When CH₃OH* → CH₂OH* + H* on Ir(111) precovered with 7.8 CO/nm² (A = 1.03 nm²) is calculated with harmonic transition-state theory on optB88-vdW//rev-vdW-DF2 (remark: the same calculation in rev-vdW-DF2 missed its lab check on clean surfaces' barriers; the layer rearranges into a higher form than its reference, and a lower one may exist), the log10 of the forward rate constant in s⁻¹ (200 °C) is 2.0, the log10 of the forward rate constant in s⁻¹ (300 °C) is 3.8, the log10 of the forward rate constant in s⁻¹ (400 °C) is 5.1, the log10 of the backward rate constant in s⁻¹ (300 °C, per site at unit coverages) is 4.8 and the log10 of the reaction probability per collision from the gas (300 °C, if the layer doesn't block it) is -9.5.

We ran DFT (LDA) on HfO₂ in the tetragonal P42/nmc structure with Lu replacing 6.25% of the cations, charge-balanced by vacancies on 1.56% of the O sites (epitaxially strained to the (111) plane of the polar phase at 0% biaxial strain, in its own lowest-energy orientation, single Hf₃₀Lu₂O₆₃ SQS) (remark: the same calculation in r2SCAN+rVV10 missed its lab check) and found that its energy relative to the polar Pca21 film is 34.9 meV per formula unit.

We ran DFT-r2SCAN on an O atom (bonded to 2 In and 1 Zn; to 3 In and 1 Zn without the defect; 1.89 Å from the defect) at an O vacancy (charge +2; the missing O was bonded to 2 In and 1 Zn; nearest metals In at 2.1 Å, Zn at 2.4 Å, In at 3.0 Å, Zn at 3.0 Å and In at 3.2 Å) in amorphous indium-zinc oxide (2:1 In:Zn) (remark: such values missed their lab check; a learned potential made the glass; includes a lasting rearrangement of the glass) and found that its quadrupole coupling C_Q of ¹⁷O is 3.40 MHz and its field-gradient asymmetry η is 0.16.

When an In atom (bonded to 5 O at 2.10 to 2.22 Å) (the higher in coupling of 2 such) in amorphous In-Zn oxide (In:Zn = 1:1) (defect-free, quenched sample 7) is calculated with HSE06 on r2SCAN geometries (remark: such values missed their lab check, which had only other elements; a learned potential made the glass), the quadrupole coupling C_Q of ¹¹⁵In is 240 MHz.

We ran DFT-r2SCAN on Cd_Ge in argutite (germanium dioxide) (charge -2, atom: O with 2 Ge at 1.79 to 1.80 Å and 1 Cd at 2.14 Å, 2.1 Å from the defect) and found that its Bader charge of O (ground state) is -1.31 e and its change in the Bader charge of O (from the perfect crystal) is -0.02 e.

When the reaction CH2N* → CH2* + N* on Co/Si-terminated CoSi2(110) is calculated with harmonic transition-state theory on RPBE//rev-vdW-DF2, the log10 of the forward rate constant in s⁻¹ (200 °C) is -2.6, the log10 of the forward rate constant in s⁻¹ (300 °C) is 0.0, the log10 of the forward rate constant in s⁻¹ (400 °C) is 1.9 and the log10 of the backward rate constant in s⁻¹ (300 °C, per site at unit coverages) is -0.1.

We ran transition-state theory on ωB97M-V//r2SCAN+rVV10 on the reaction B(CH3)3(g) → B(CH3)2* + CH3* (dissociative adsorption) at two neighbouring top atoms (bare C and bare C) on otherwise H-terminated diamond (111) surface (surface supercell of 0.88 nm²) (remark: r2SCAN+rVV10 missed its lab check on barriers; a spin crossing wasn't calculated) and found that its log10 of the rate constant of crossing the barrier in s⁻¹ (from the adsorbed state, 700 °C) is 12.1 and its log10 of the rate constant of crossing the barrier in s⁻¹ (from the adsorbed state, 900 °C) is 12.4.

When aqueous [Sn(NH2OH)(H2O)4]²⁺ (roughly square pyramidal, singlet, ligand bound by 1 O on N, protonated at amine N; ligand, in any protonation state: hydroxylamine) is calculated with ωB97M-V/SMD//B3LYP-D4 with no outer waters, the HOMO energy is -9.979 eV, the LUMO energy (may be a diffuse state) is 0.491 eV, the continuum solvation energy is -875.8 kJ/mol and the dipole moment (about the center of mass) is 8.71 D.

We ran RPBE on r2SCAN+rVV10 geometries on a shorted capacitor of wurtzite Al0.67Sc0.33N (0001) on Pt(111) and under W-ended WN(0001) (8 cation planes thick, ordered alloy with zigzag chains of the rarer cation, fcc Pt and NiAs-type WN strained to fit the film, abrupt single-domain model, polarized toward the top interface) (remark: not checked against measurements) and found that its out-of-plane electric field in the film (negative if it opposes the polarization) is -1.6 MV/cm.

When the reaction Rh(acac)(cod)* → Rh(cyclo[CH2CH2CHCHCH2CHCHCH])(acac)* + H* on Rh(211) precovered with 5.6 CH3 per nm² (1.78 nm² cell, acac: acetylacetonate, cod: 1,5-cyclooctadiene) is calculated with rev-vdW-DF2, the C-H distance in the transition state (breaking bond) is 1.55 Å, the magnitude of the transition state's imaginary frequency (rigid slab) is 866 cm-1, the net Bader charge on the adsorbate in the transition state is -0.36 e and the zero-point correction to the forward barrier is -0.14 eV.

We ran DFT-HSE06 on the N_O-F_O complex in theta-alumina (charge -1, spin 1/2, on the O site with 3 Al at a mean 1.83 Å and the O site with 4 Al at a mean 1.93 Å, about C1 symmetry, nucleus: Al with 3 O at 1.77 to 1.80 Å and 1 F at 1.82 Å, with the most spin) (remark: this charge is never the stable one) and found that its quadrupole coupling eQVzz/h of ²⁷Al is 8.88 MHz, its field-gradient asymmetry η is 0.59, its net spin on the atom (in its Voronoi cell) is 0.275 electrons, its net s spin on the atom (in its PAW sphere) is 0.051 electrons, its net p spin on the atom (in its PAW sphere) is 0.053 electrons and its net d spin on the atom (in its PAW sphere) is 0.018 electrons.

We ran RPBE//r2SCAN+rVV10 on the reaction O-La(iPrCp)2* + O3 → O-La(iPrCp)(iPrCpO3)* (oxidant's insertion; following O-H* + La(iPrCp)3 → O-La(iPrCp)2* + iPrCpH; the grafted La is bonded to two O and two OH of the surface) on α-cristobalite SiO2(101) with 4.9 single silanols per nm² (1.63 nm² cell) (remark: not checked against measurements; other bonds change too; the reference surface relaxed to a lower form) and found that its reaction energy (from the separated reactants to the product) is -1.74 eV.

When an O atom (bonded to 3 In; to 3 In and 1 Ga without the defect; 2.27 Å from the defect) at an O vacancy (charge 0; the missing O was bonded to 3 In and 1 Ga; nearest metals Ga at 1.8 Å, In at 2.0 Å, In at 2.0 Å, In at 2.8 Å and In at 3.6 Å) in amorphous indium-gallium oxide (1:2 In:Ga) is calculated with HSE06 on r2SCAN geometries (remark: such values missed their lab check; a learned potential made the glass), the quadrupole coupling C_Q of ¹⁷O is 3.59 MHz.

When an O atom (bonded to 2 Si of the surface) of reacted O2 (split into O (on Si) and O (on Ge and Si)) on clean, dimerized Si₀.₅Ge₀.₅(100) with p(2x2) dimer buckling (at a coverage of 0.82/nm²) is calculated with r2SCAN ΔSCF on r2SCAN+rVV10 geometries (remark: not checked against measurements; one random arrangement of the alloy; other products may be lower), the core-level O 1s binding-energy shift (relative to O bonded to 2 H in gaseous H2O) is -4.09 eV, the initial-state part of the O 1s shift (relative to O bonded to 2 H in gaseous H2O) is 0.27 eV and the final-state (screening) part of the O 1s shift (relative to O bonded to 2 H in gaseous H2O) is -4.36 eV.

We ran harmonic transition-state theory on rev-vdW-DF2 on the reaction Ru(cyclo[CH2CHCHCHCHCH])(PhEt)* → Ru(PhEt)* + cyclo[CH2CHCHCHCHCH]* on Ru(10-11) (PhEt: ethylbenzene) (remark: this method missed its lab check on barriers; an adsorbate's ring lies on the surface, and has nearly left its metal; the saddle is mainly another motion than the bond's breaking) and found that its log10 of the forward rate constant in s⁻¹ (200 °C) is 10.6, its log10 of the forward rate constant in s⁻¹ (300 °C) is 11.0 and its log10 of the forward rate constant in s⁻¹ (400 °C) is 11.3.

We ran r2SCAN on HSE06 geometries on Pd_Zn in B4 zinc oxide (charge +1, spin 3/2, about C3v symmetry, nucleus: O with 3 Zn at 2.01 to 2.02 Å and 1 Pd at 2.03 Å, 2.03 Å from the atom with the most spin, mean of 3 alike) (remark: in a test radical the isotropic part was over 25% off the all-electron value) and found that its isotropic ¹⁷O hyperfine coupling a is -26.6 MHz and its axial ¹⁷O hyperfine coupling b (A∥ = a + 2b) is -10.6 MHz.